{"compound": "LaYCu2S4", "space_group": "P-3m1, No. 164", "system": "+1.5% (11-20) biaxial strain, out-of-plane dimension fixed", "method": "r²SCAN", "remark": "without LO-TO splitting", "highest-frequency Γ mode without LO–TO splitting [cm-1]": 410}
{"compound": "Sr2PbS4", "space_group": "P21/m, No. 11", "method": "TM", "average electron effective mass [mₑ]": 0.40}
{"compound": "InAl2As2Sb", "space_group": "Cm, No. 8", "method": "MACE-MPA-0 (machine-learned potential)", "ΔHf [eV/atom]": -0.27}
{"compound": "Ni5SiAs", "space_group": "P4/mmm", "system": "on the lattice of Ni5GaAs", "method": "HSE06", "near-Fermi-level density of states (DOS, window half-width ≈ 0.2 eV) [states/eV per atom]": 0.402}